Relaxed structures from a DFT study of Hf(NMe2)4 adsorbed on fluorinated anatase TiO2(001), with 4.7 terminal F per nm²

They can include metastable forms and reference structures, such as a clean host or a free molecule. Learned potentials proposed many of the starting structures, and made any amorphous part.

A slab (C8F12H24HfN4O66Ti36), relaxed in r2SCAN+rVV10 with the first 57 atoms held:
151
Lattice="11.3252 0 0 0 11.3252 0 0 0 34" pbc="T T F"
F 3.768 4.335 5.008
F 7.544 4.325 5
F 11.319 4.337 5.009
F 3.769 6.906 5.009
F 7.546 6.896 5.016
F 11.319 6.907 5.008
O 3.77 1.609 5.82
O 7.545 1.607 5.821
O 11.318 1.609 5.819
O 3.769 9.633 5.819
O 7.543 9.63 5.817
O 11.322 9.633 5.818
Ti 3.769 3.296 6.407
Ti 7.545 3.295 6.405
Ti 11.319 3.296 6.407
Ti 3.769 7.946 6.407
Ti 7.545 7.944 6.408
Ti 11.32 7.946 6.406
Ti 3.769 11.283 6.59
Ti 7.544 11.28 6.59
Ti 11.319 11.283 6.589
O 1.882 3.5 6.858
O 5.658 3.503 6.857
O 9.432 3.503 6.857
O 1.882 7.74 6.858
O 5.657 7.74 6.858
O 9.433 7.743 6.859
O 1.882 11.284 6.949
O 5.657 11.283 6.949
O 9.432 11.28 6.949
O 3.77 3.715 8.383
O 7.545 3.715 8.383
O 11.32 3.714 8.383
O 3.77 7.529 8.384
O 7.545 7.529 8.384
O 11.32 7.528 8.384
O 3.769 11.283 8.504
O 7.545 11.282 8.504
O 11.319 11.285 8.504
Ti 1.884 3.74 8.813
Ti 5.659 3.74 8.813
Ti 9.433 3.74 8.813
Ti 1.882 7.504 8.814
Ti 5.657 7.505 8.814
Ti 9.433 7.505 8.814
Ti 1.882 11.285 8.899
Ti 5.657 11.286 8.899
Ti 9.432 11.286 8.899
O 1.883 5.622 9.229
O 5.657 5.622 9.229
O 9.433 5.622 9.229
O 1.882 1.847 9.27
O 5.657 1.847 9.27
O 9.431 1.847 9.27
O 1.881 9.396 9.271
O 5.657 9.396 9.271
O 9.433 9.396 9.272
O 1.881 3.739 10.811
O 5.628 3.746 10.8
O 9.466 3.735 10.784
O 1.817 7.501 10.825
O 5.647 7.49 10.812
O 9.454 7.485 10.837
O 1.906 11.293 10.858
O 5.684 11.293 10.885
O 9.368 11.291 10.876
Ti 1.969 1.862 11.223
Ti 5.707 1.883 11.25
Ti 9.344 1.864 11.227
Ti 1.847 5.635 11.208
Ti 5.576 5.632 11.197
Ti 9.491 5.609 11.188
Ti 1.877 9.387 11.274
Ti 5.627 9.378 11.28
Ti 9.388 9.375 11.28
O 0.004 1.818 11.595
O 3.831 1.869 11.635
O 7.553 5.514 11.561
O 3.729 5.607 11.594
O 3.745 9.383 11.627
O 7.531 1.927 11.652
O 11.313 5.549 11.65
O 7.527 9.322 11.659
O 11.288 9.464 11.688
O 5.643 5.658 13.147
O 1.918 1.87 13.184
O 9.439 2.053 13.19
O 9.439 5.43 13.204
O 1.834 5.628 13.212
O 1.84 9.503 13.233
O 5.625 9.289 13.251
O 9.412 9.436 13.265
Ti 0.008 1.862 13.439
O 5.698 2.122 13.402
Ti 7.56 5.544 13.4
Ti 3.781 1.796 13.627
Ti 3.704 5.59 13.58
Ti 0 5.241 13.654
F 3.624 7.507 13.682
Ti 3.731 9.548 13.698
Ti 7.503 9.531 13.693
Ti 11.287 9.795 13.652
O 3.838 0.007 13.809
Ti 7.639 1.78 13.817
F 7.657 7.342 13.846
O 7.442 11.321 13.769
O 3.745 3.801 13.995
O 11.265 0.183 14.181
O 0.13 3.574 14.184
O 7.265 4.026 14.401
F 0.003 8.819 15.121
F 11.26 6.166 15.16
Hf 5.434 3.744 15.317
H 9.256 3.558 15.526
N 4.455 5.697 15.529
F 7.377 9.21 15.455
F 3.606 9.29 15.477
H 5.709 0.525 15.728
N 8.186 1.736 15.665
N 4.182 1.966 15.719
H 6.41 6.521 15.668
H 5.117 7.713 15.654
H 2.283 2.926 15.824
H 2.433 5.124 15.869
H 2.237 1.153 15.964
H 10.208 2.147 16.021
C 5.39 6.719 16.002
C 9.229 2.643 16.109
C 2.802 2.057 16.231
C 4.859 0.822 16.338
C 3.194 5.792 16.283
H 2.805 6.815 16.25
H 7.459 11.168 16.272
H 4.191 11.286 16.399
H 9.168 0.12 16.586
C 8.177 0.595 16.564
H 7.786 4.818 16.906
H 5.407 6.723 17.095
H 9.104 2.892 17.166
H 5.219 1.076 17.34
H 2.781 2.121 17.324
N 5.936 3.863 17.3
H 3.345 5.508 17.331
H 7.947 0.931 17.584
C 7.138 4.553 17.742
H 4.169 3.122 18.174
H 6.894 5.477 18.286
H 7.72 3.924 18.43
C 5.118 3.572 18.457
H 4.898 4.483 19.035
H 5.628 2.879 19.144

A slab (C8F12H24HfN4O66Ti36), relaxed in r2SCAN+rVV10 with the first 57 atoms held:
151
Lattice="11.3252 0 0 0 11.3252 0 0 0 34" pbc="T T F"
F 3.768 4.335 5.008
F 7.544 4.325 5
F 11.319 4.337 5.009
F 3.769 6.906 5.009
F 7.546 6.896 5.016
F 11.319 6.907 5.008
O 3.77 1.609 5.82
O 7.545 1.607 5.821
O 11.318 1.609 5.819
O 3.769 9.633 5.819
O 7.543 9.63 5.817
O 11.322 9.633 5.818
Ti 3.769 3.296 6.407
Ti 7.545 3.295 6.405
Ti 11.319 3.296 6.407
Ti 3.769 7.946 6.407
Ti 7.545 7.944 6.408
Ti 11.32 7.946 6.406
Ti 3.769 11.283 6.59
Ti 7.544 11.28 6.59
Ti 11.319 11.283 6.589
O 1.882 3.5 6.858
O 5.658 3.503 6.857
O 9.432 3.503 6.857
O 1.882 7.74 6.858
O 5.657 7.74 6.858
O 9.433 7.743 6.859
O 1.882 11.284 6.949
O 5.657 11.283 6.949
O 9.432 11.28 6.949
O 3.77 3.715 8.383
O 7.545 3.715 8.383
O 11.32 3.714 8.383
O 3.77 7.529 8.384
O 7.545 7.529 8.384
O 11.32 7.528 8.384
O 3.769 11.283 8.504
O 7.545 11.282 8.504
O 11.319 11.285 8.504
Ti 1.884 3.74 8.813
Ti 5.659 3.74 8.813
Ti 9.433 3.74 8.813
Ti 1.882 7.504 8.814
Ti 5.657 7.505 8.814
Ti 9.433 7.505 8.814
Ti 1.882 11.285 8.899
Ti 5.657 11.286 8.899
Ti 9.432 11.286 8.899
O 1.883 5.622 9.229
O 5.657 5.622 9.229
O 9.433 5.622 9.229
O 1.882 1.847 9.27
O 5.657 1.847 9.27
O 9.431 1.847 9.27
O 1.881 9.396 9.271
O 5.657 9.396 9.271
O 9.433 9.396 9.272
O 5.649 3.746 10.813
O 9.475 3.736 10.813
O 1.854 3.753 10.819
O 1.876 7.503 10.806
O 5.69 7.51 10.83
O 9.357 7.508 10.828
O 1.92 11.271 10.875
O 5.653 11.278 10.858
O 9.401 11.276 10.855
Ti 5.584 1.866 11.229
Ti 9.533 1.862 11.226
Ti 1.763 5.627 11.227
Ti 5.726 5.621 11.216
Ti 9.427 5.623 11.232
Ti 1.843 9.373 11.249
Ti 5.655 9.387 11.25
Ti 9.405 9.382 11.247
Ti 1.931 1.869 11.262
O 0.04 1.79 11.604
O 3.785 1.898 11.61
O 7.564 1.887 11.596
O 7.544 5.511 11.631
O 3.757 5.611 11.583
O 11.278 5.637 11.609
O 11.289 9.39 11.613
O 3.778 9.381 11.684
O 7.513 9.428 11.732
O 5.669 1.781 13.191
O 9.483 1.791 13.182
O 1.919 1.964 13.229
O 9.374 5.594 13.206
O 1.837 5.724 13.222
O 5.688 5.656 13.19
O 1.862 9.253 13.211
O 9.415 9.511 13.263
O 5.623 9.567 13.316
Ti 7.579 1.856 13.436
Ti 3.747 5.598 13.395
Ti 0.06 1.895 13.63
Ti 11.281 9.447 13.624
Ti 3.759 9.558 13.61
Ti 7.537 5.252 13.654
Ti 11.254 5.478 13.712
F 11.153 7.52 13.738
Ti 7.538 9.804 13.689
Ti 3.852 2.04 13.77
O 11.277 3.708 13.801
O 3.753 3.883 13.921
F 3.845 7.466 14.001
O 0.212 11.25 13.982
O 3.388 11.322 13.978
O 7.607 0.16 14.214
O 7.54 3.55 14.173
F 7.52 6.177 15.155
F 7.539 8.84 15.171
H 5.182 0.007 15.522
F 11.098 5.643 15.493
F 3.24 9.498 15.506
Hf 1.793 11.145 15.456
H 9.895 1.016 15.579
H 2.008 3.274 15.582
H 1.791 7.703 15.576
N 0.572 1.742 15.703
N 4.322 1.941 15.653
N 0.483 9.361 15.657
H 10.044 2.748 15.949
H 10.012 10.481 15.923
C 5.21 0.897 16.143
C 10.48 1.757 16.127
H 6.248 1.262 16.154
C 1.26 2.907 16.281
H 3.817 3.902 16.269
C 1.073 8.155 16.255
H 9.906 8.79 16.402
C 10.562 9.666 16.39
C 4.468 3.08 16.547
H 5.505 3.443 16.533
H 0.558 3.723 16.458
H 0.291 7.431 16.466
H 4.955 0.626 17.171
H 10.35 1.536 17.192
H 1.759 2.651 17.218
H 1.588 8.412 17.186
H 10.782 9.945 17.427
H 3.882 9.917 17.495
N 2.163 11.171 17.488
H 4.235 2.78 17.577
H 0.509 1.009 18.105
C 3.198 10.407 18.18
C 1.332 0.439 18.52
H 2.747 9.636 18.822
H 3.779 11.063 18.844
H 1.916 1.115 19.162
H 0.91 10.992 19.181

A slab (C8F12H24HfN4O66Ti36), relaxed in r2SCAN+rVV10 with the first 57 atoms held:
151
Lattice="11.3252 0 0 0 11.3252 0 0 0 34" pbc="T T F"
F 3.768 4.335 5.008
F 7.544 4.325 5
F 11.319 4.337 5.009
F 3.769 6.906 5.009
F 7.546 6.896 5.016
F 11.319 6.907 5.008
O 3.77 1.609 5.82
O 7.545 1.607 5.821
O 11.318 1.609 5.819
O 3.769 9.633 5.819
O 7.543 9.63 5.817
O 11.322 9.633 5.818
Ti 3.769 3.296 6.407
Ti 7.545 3.295 6.405
Ti 11.319 3.296 6.407
Ti 3.769 7.946 6.407
Ti 7.545 7.944 6.408
Ti 11.32 7.946 6.406
Ti 3.769 11.283 6.59
Ti 7.544 11.28 6.59
Ti 11.319 11.283 6.589
O 1.882 3.5 6.858
O 5.658 3.503 6.857
O 9.432 3.503 6.857
O 1.882 7.74 6.858
O 5.657 7.74 6.858
O 9.433 7.743 6.859
O 1.882 11.284 6.949
O 5.657 11.283 6.949
O 9.432 11.28 6.949
O 3.77 3.715 8.383
O 7.545 3.715 8.383
O 11.32 3.714 8.383
O 3.77 7.529 8.384
O 7.545 7.529 8.384
O 11.32 7.528 8.384
O 3.769 11.283 8.504
O 7.545 11.282 8.504
O 11.319 11.285 8.504
Ti 1.884 3.74 8.813
Ti 5.659 3.74 8.813
Ti 9.433 3.74 8.813
Ti 1.882 7.504 8.814
Ti 5.657 7.505 8.814
Ti 9.433 7.505 8.814
Ti 1.882 11.285 8.899
Ti 5.657 11.286 8.899
Ti 9.432 11.286 8.899
O 1.883 5.622 9.229
O 5.657 5.622 9.229
O 9.433 5.622 9.229
O 1.882 1.847 9.27
O 5.657 1.847 9.27
O 9.431 1.847 9.27
O 1.881 9.396 9.271
O 5.657 9.396 9.271
O 9.433 9.396 9.272
O 1.936 3.747 10.809
O 5.656 3.737 10.817
O 9.432 3.729 10.811
O 1.869 7.489 10.815
O 5.703 7.506 10.83
O 9.381 7.492 10.835
O 5.672 11.295 10.849
O 1.825 11.289 10.878
O 9.464 11.299 10.855
Ti 1.914 1.853 11.233
Ti 5.61 1.86 11.217
Ti 9.505 1.855 11.222
Ti 2.009 5.626 11.221
Ti 5.671 5.635 11.235
Ti 9.353 5.625 11.213
Ti 1.818 9.359 11.288
Ti 5.623 9.385 11.258
Ti 9.441 9.38 11.262
O 3.775 1.837 11.586
O 7.578 1.852 11.636
O 0.006 5.529 11.573
O 7.546 5.504 11.641
O 3.817 5.653 11.619
O 11.273 9.343 11.648
O 3.737 9.427 11.626
O 0.017 1.926 11.675
O 7.521 9.446 11.677
O 5.65 1.81 13.204
O 1.907 1.952 13.216
O 9.406 5.636 13.198
O 1.92 5.677 13.223
O 5.729 5.663 13.225
O 1.846 9.263 13.231
O 5.626 9.586 13.214
O 9.384 9.609 13.217
O 9.494 1.764 13.262
Ti 0.015 5.515 13.373
Ti 7.568 1.836 13.487
Ti 0.02 2.004 13.639
Ti 3.804 1.996 13.629
Ti 3.716 9.542 13.619
Ti 7.506 9.822 13.612
Ti 7.557 5.255 13.675
Ti 3.84 5.572 13.715
F 3.905 7.598 13.738
O 3.865 3.79 13.799
F 11.287 7.412 13.818
Ti 11.233 9.5 13.778
O 3.552 0.02 13.975
O 11.282 3.803 13.977
O 0.364 11.264 14.066
O 7.559 3.549 14.174
O 7.499 0.167 14.267
F 7.475 8.715 14.998
F 7.612 6.114 15.217
H 1.807 7.876 15.374
Hf 1.998 0.158 15.457
F 0.574 1.797 15.529
F 3.918 5.802 15.493
N 10.744 9.248 15.632
H 5.16 10.143 15.592
N 3.371 1.887 15.692
N 3.127 9.495 15.667
H 5.16 0.732 15.78
H 2.032 3.518 15.828
H 10.083 11.254 15.81
H 4.945 8.416 15.926
H 11.206 7.225 16.059
H 9.479 7.633 16.135
C 4.536 9.414 16.114
C 2.377 8.338 16.181
C 10.494 7.998 16.336
C 9.996 10.297 16.318
C 4.629 1.491 16.352
H 5.288 2.361 16.449
C 2.854 3.076 16.385
H 8.934 10.029 16.369
H 3.642 3.821 16.484
H 3.055 7.581 16.572
H 1.679 8.638 16.963
H 4.659 9.626 17.181
H 10.36 10.405 17.344
H 4.438 1.101 17.361
H 2.493 2.8 17.381
H 10.584 8.161 17.417
N 1.626 0.079 17.492
H 0.03 1.485 17.541
H 3.105 10.009 18.077
C 0.667 0.916 18.209
C 2.367 10.676 18.506
H 0.027 0.297 18.855
H 1.186 1.622 18.875
H 1.691 10.067 19.125
H 2.885 0.038 19.193

A slab (C8F12H24HfN4O66Ti36), relaxed in r2SCAN+rVV10 with the first 57 atoms held:
151
Lattice="11.3252 0 0 0 11.3252 0 0 0 34" pbc="T T F"
F 3.768 4.335 5.008
F 7.544 4.325 5
F 11.319 4.337 5.009
F 3.769 6.906 5.009
F 7.546 6.896 5.016
F 11.319 6.907 5.008
O 3.77 1.609 5.82
O 7.545 1.607 5.821
O 11.318 1.609 5.819
O 3.769 9.633 5.819
O 7.543 9.63 5.817
O 11.322 9.633 5.818
Ti 3.769 3.296 6.407
Ti 7.545 3.295 6.405
Ti 11.319 3.296 6.407
Ti 3.769 7.946 6.407
Ti 7.545 7.944 6.408
Ti 11.32 7.946 6.406
Ti 3.769 11.283 6.59
Ti 7.544 11.28 6.59
Ti 11.319 11.283 6.589
O 1.882 3.5 6.858
O 5.658 3.503 6.857
O 9.432 3.503 6.857
O 1.882 7.74 6.858
O 5.657 7.74 6.858
O 9.433 7.743 6.859
O 1.882 11.284 6.949
O 5.657 11.283 6.949
O 9.432 11.28 6.949
O 3.77 3.715 8.383
O 7.545 3.715 8.383
O 11.32 3.714 8.383
O 3.77 7.529 8.384
O 7.545 7.529 8.384
O 11.32 7.528 8.384
O 3.769 11.283 8.504
O 7.545 11.282 8.504
O 11.319 11.285 8.504
Ti 1.884 3.74 8.813
Ti 5.659 3.74 8.813
Ti 9.433 3.74 8.813
Ti 1.882 7.504 8.814
Ti 5.657 7.505 8.814
Ti 9.433 7.505 8.814
Ti 1.882 11.285 8.899
Ti 5.657 11.286 8.899
Ti 9.432 11.286 8.899
O 1.883 5.622 9.229
O 5.657 5.622 9.229
O 9.433 5.622 9.229
O 1.882 1.847 9.27
O 5.657 1.847 9.27
O 9.431 1.847 9.27
O 1.881 9.396 9.271
O 5.657 9.396 9.271
O 9.433 9.396 9.272
O 1.858 3.748 10.801
O 5.685 3.749 10.803
O 9.435 3.734 10.796
O 1.85 7.493 10.832
O 5.688 7.494 10.832
O 9.428 7.497 10.848
O 1.887 11.292 10.866
O 5.647 11.291 10.867
O 9.43 11.293 10.86
Ti 1.956 1.868 11.212
Ti 5.584 1.869 11.21
Ti 9.437 1.861 11.2
Ti 1.903 5.622 11.249
Ti 5.642 5.625 11.248
Ti 9.435 5.618 11.238
Ti 1.885 9.368 11.267
Ti 5.638 9.368 11.271
Ti 9.426 9.372 11.273
O 0.01 1.861 11.601
O 3.771 1.929 11.575
O 7.533 1.861 11.594
O 3.775 5.578 11.639
O 3.764 9.376 11.6
O -0.001 5.582 11.676
O 7.545 5.58 11.679
O 7.551 9.442 11.698
O 11.297 9.438 11.692
O 1.923 1.943 13.199
O 5.621 1.938 13.201
O 9.434 1.89 13.165
O 9.437 5.344 13.173
O 1.849 9.436 13.228
O 5.668 9.418 13.244
O 1.884 5.495 13.252
O 5.664 5.526 13.26
O 9.425 9.525 13.266
Ti 0.016 1.859 13.469
Ti 7.536 1.863 13.457
Ti 7.558 5.206 13.623
Ti 11.31 5.197 13.618
F 3.732 7.489 13.571
Ti 3.754 9.547 13.648
O 3.768 0.005 13.691
Ti 3.777 1.811 13.711
Ti 3.773 5.531 13.695
Ti 7.535 9.792 13.669
Ti 11.314 9.792 13.669
O 0.022 0.177 14.191
O 7.513 0.179 14.184
O 7.509 3.535 14.243
O 0.015 3.529 14.259
O 3.775 3.758 14.291
F 7.76 6.261 15.022
F 11.17 6.259 15.018
F 0.018 8.865 15.166
F 7.514 8.873 15.174
H 5.223 7.587 15.391
F 3.681 9.335 15.437
N 3.889 5.949 15.745
H 2.45 7.532 15.696
N 3.852 1.642 15.81
H 2.468 0.028 15.885
H 5.911 1.149 15.889
H 1.733 1.64 15.945
H 1.781 5.931 15.989
H 4.827 11.095 16.049
C 5.046 6.791 16.111
H 5.95 6.193 16.171
C 2.628 6.577 16.19
C 4.965 0.82 16.314
C 2.585 1.043 16.271
H 1.115 3.894 16.312
Hf 4.087 3.807 16.396
H 7.266 2.475 16.574
H 7.917 4.022 17.112
H 4.866 7.263 17.081
C 7.178 3.242 17.338
H 2.67 6.753 17.271
H 5.033 0.897 17.406
H 2.564 1.006 17.366
C 1.229 3.826 17.397
N 5.84 3.79 17.387
H 0.677 2.933 17.721
N 2.625 3.746 17.786
H 0.736 4.705 17.832
H 7.445 2.792 18.304
H 6.489 5.58 18.322
C 5.749 4.782 18.456
H 4.762 5.262 18.481
C 2.749 3.52 19.213
H 5.91 4.322 19.44
H 2.183 2.627 19.513
H 3.788 3.363 19.501
H 2.354 4.366 19.794

A slab (C8F12H24HfN4O66Ti36), relaxed in r2SCAN+rVV10 with the first 57 atoms held:
151
Lattice="11.3252 0 0 0 11.3252 0 0 0 34" pbc="T T F"
F 3.768 4.335 5.008
F 7.544 4.325 5
F 11.319 4.337 5.009
F 3.769 6.906 5.009
F 7.546 6.896 5.016
F 11.319 6.907 5.008
O 3.77 1.609 5.82
O 7.545 1.607 5.821
O 11.318 1.609 5.819
O 3.769 9.633 5.819
O 7.543 9.63 5.817
O 11.322 9.633 5.818
Ti 3.769 3.296 6.407
Ti 7.545 3.295 6.405
Ti 11.319 3.296 6.407
Ti 3.769 7.946 6.407
Ti 7.545 7.944 6.408
Ti 11.32 7.946 6.406
Ti 3.769 11.283 6.59
Ti 7.544 11.28 6.59
Ti 11.319 11.283 6.589
O 1.882 3.5 6.858
O 5.658 3.503 6.857
O 9.432 3.503 6.857
O 1.882 7.74 6.858
O 5.657 7.74 6.858
O 9.433 7.743 6.859
O 1.882 11.284 6.949
O 5.657 11.283 6.949
O 9.432 11.28 6.949
O 3.77 3.715 8.383
O 7.545 3.715 8.383
O 11.32 3.714 8.383
O 3.77 7.529 8.384
O 7.545 7.529 8.384
O 11.32 7.528 8.384
O 3.769 11.283 8.504
O 7.545 11.282 8.504
O 11.319 11.285 8.504
Ti 1.884 3.74 8.813
Ti 5.659 3.74 8.813
Ti 9.433 3.74 8.813
Ti 1.882 7.504 8.814
Ti 5.657 7.505 8.814
Ti 9.433 7.505 8.814
Ti 1.882 11.285 8.899
Ti 5.657 11.286 8.899
Ti 9.432 11.286 8.899
O 1.883 5.622 9.229
O 5.657 5.622 9.229
O 9.433 5.622 9.229
O 1.882 1.847 9.27
O 5.657 1.847 9.27
O 9.431 1.847 9.27
O 1.881 9.396 9.271
O 5.657 9.396 9.271
O 9.433 9.396 9.272
O 1.865 3.738 10.819
O 5.655 3.736 10.806
O 9.444 3.737 10.817
O 1.913 7.51 10.831
O 5.652 7.503 10.848
O 9.399 7.511 10.832
O 1.912 11.278 10.854
O 5.659 11.295 10.851
O 9.403 11.279 10.852
Ti 1.808 1.864 11.21
Ti 5.661 1.87 11.199
Ti 9.506 1.863 11.213
Ti 9.439 5.631 11.249
Ti 1.858 5.633 11.254
Ti 5.651 5.624 11.255
Ti 1.87 9.376 11.266
Ti 5.657 9.376 11.257
Ti 9.448 9.377 11.266
O 11.321 1.786 11.575
O 3.757 1.872 11.593
O 7.56 1.873 11.6
O 11.313 5.635 11.584
O 3.774 5.559 11.678
O 7.524 5.562 11.672
O 3.769 9.421 11.698
O 7.547 9.418 11.695
O 11.324 9.43 11.657
O 1.846 1.786 13.201
O 9.472 1.779 13.2
O 5.658 1.855 13.164
O 5.651 5.48 13.237
O 1.89 5.596 13.22
O 9.402 5.579 13.205
O 5.659 9.649 13.199
O 1.892 9.486 13.288
O 9.428 9.515 13.28
Ti 3.759 1.86 13.455
Ti 7.565 1.861 13.467
Ti 3.759 5.238 13.647
Ti 7.541 5.236 13.647
Ti 11.304 5.479 13.638
F 11.283 7.526 13.574
Ti 3.782 9.825 13.647
Ti 7.53 9.83 13.639
Ti 0.002 1.892 13.715
O 11.316 3.698 13.695
Ti 11.32 9.491 13.706
O 3.742 0.184 14.226
O 7.553 0.186 14.239
O 3.731 3.538 14.2
O 7.579 3.539 14.207
O 0 11.269 14.292
F 3.749 6.221 15.111
F 7.561 6.219 15.108
F 3.985 8.842 15.098
F 7.388 8.83 15.084
F 11.235 5.686 15.428
H 1.443 7.435 15.405
H 10.004 7.478 15.718
N 0.078 2.06 15.813
N 0.105 9.071 15.754
H 9.285 2.086 15.945
H 2.143 2.527 15.901
H 10.039 3.69 15.898
H 1.076 3.922 16.036
H 9.322 9.074 16.001
C 1.265 8.233 16.123
C 10.175 8.437 16.205
H 2.168 8.832 16.183
C 10.143 2.671 16.277
C 1.199 2.874 16.314
H 8.68 11.146 16.263
Hf 0.298 11.217 16.4
H 3.492 1.189 16.572
H 1.083 7.762 17.094
H 4.119 10.963 17.126
C 3.392 0.431 17.345
H 10.22 8.269 17.288
H 10.12 2.699 17.373
H 1.259 2.808 17.408
N 2.046 11.229 17.396
C 8.764 11.207 17.351
H 8.206 0.775 17.666
H 8.256 10.327 17.766
N 10.15 11.28 17.777
H 3.665 0.887 18.306
H 2.673 9.441 18.35
H 0.947 9.774 18.493
C 1.939 10.246 18.472
C 10.241 0.16 19.208
H 11.273 0.312 19.523
H 9.668 1.048 19.508
H 2.096 10.713 19.454
H 9.831 10.631 19.767

A slab (F12O66Ti36), relaxed in r2SCAN+rVV10 with the first 57 atoms held:
114
Lattice="11.3252 0 0 0 11.3252 0 0 0 27" pbc="T T F"
F 3.768 4.335 5.008
F 7.544 4.325 5
F 11.319 4.337 5.009
F 3.769 6.906 5.009
F 7.546 6.896 5.016
F 11.319 6.907 5.008
O 3.77 1.609 5.82
O 7.545 1.607 5.821
O 11.318 1.609 5.819
O 3.769 9.633 5.819
O 7.543 9.63 5.817
O 11.322 9.633 5.818
Ti 3.769 3.296 6.407
Ti 7.545 3.295 6.405
Ti 11.319 3.296 6.407
Ti 3.769 7.946 6.407
Ti 7.545 7.944 6.408
Ti 11.32 7.946 6.406
Ti 3.769 11.283 6.59
Ti 7.544 11.28 6.59
Ti 11.319 11.283 6.589
O 1.882 3.5 6.858
O 5.658 3.503 6.857
O 9.432 3.503 6.857
O 1.882 7.74 6.858
O 5.657 7.74 6.858
O 9.433 7.743 6.859
O 1.882 11.284 6.949
O 5.657 11.283 6.949
O 9.432 11.28 6.949
O 3.77 3.715 8.383
O 7.545 3.715 8.383
O 11.32 3.714 8.383
O 3.77 7.529 8.384
O 7.545 7.529 8.384
O 11.32 7.528 8.384
O 3.769 11.283 8.504
O 7.545 11.282 8.504
O 11.319 11.285 8.504
Ti 1.884 3.74 8.813
Ti 5.659 3.74 8.813
Ti 9.433 3.74 8.813
Ti 1.882 7.504 8.814
Ti 5.657 7.505 8.814
Ti 9.433 7.505 8.814
Ti 1.882 11.285 8.899
Ti 5.657 11.286 8.899
Ti 9.432 11.286 8.899
O 1.883 5.622 9.229
O 5.657 5.622 9.229
O 9.433 5.622 9.229
O 1.882 1.847 9.27
O 5.657 1.847 9.27
O 9.431 1.847 9.27
O 1.881 9.396 9.271
O 5.657 9.396 9.271
O 9.433 9.396 9.272
O 1.887 3.748 10.815
O 5.656 3.734 10.805
O 9.43 3.748 10.815
O 1.934 7.502 10.82
O 5.657 7.501 10.844
O 9.382 7.502 10.821
O 1.889 11.279 10.866
O 5.66 11.293 10.859
O 9.424 11.279 10.866
Ti 1.8 1.865 11.231
Ti 5.657 1.864 11.221
Ti 9.514 1.866 11.232
Ti 1.942 5.626 11.237
Ti 5.657 5.618 11.244
Ti 9.373 5.626 11.237
Ti 1.945 9.374 11.257
Ti 5.657 9.377 11.265
Ti 9.37 9.374 11.257
O 3.754 1.864 11.618
O 7.56 1.867 11.618
O 11.32 1.859 11.576
O 11.32 5.62 11.61
O 11.32 9.387 11.627
O 7.526 5.549 11.657
O 3.789 5.552 11.659
O 7.525 9.447 11.678
O 3.789 9.452 11.677
O 1.838 1.864 13.209
O 5.657 1.867 13.179
O 9.476 1.865 13.209
O 5.658 5.495 13.217
O 1.919 5.664 13.204
O 9.395 5.663 13.204
O 1.92 9.348 13.232
O 9.395 9.347 13.233
O 5.657 9.505 13.247
Ti 3.744 1.859 13.487
Ti 7.571 1.859 13.487
Ti 11.32 5.52 13.47
Ti 11.32 9.509 13.485
Ti 3.778 5.252 13.67
Ti 7.538 5.251 13.67
Ti 3.777 9.774 13.694
Ti 7.537 9.774 13.694
Ti 11.32 1.858 13.801
O 11.32 3.83 13.871
O 11.319 11.205 13.856
F 11.32 7.498 14.089
O 3.74 0.151 14.185
O 7.574 0.151 14.183
O 3.738 3.561 14.199
O 7.577 3.561 14.201
F 3.802 6.235 15.117
F 7.512 6.236 15.117
F 3.791 8.851 15.18
F 7.523 8.852 15.181
F 11.319 1.848 15.56
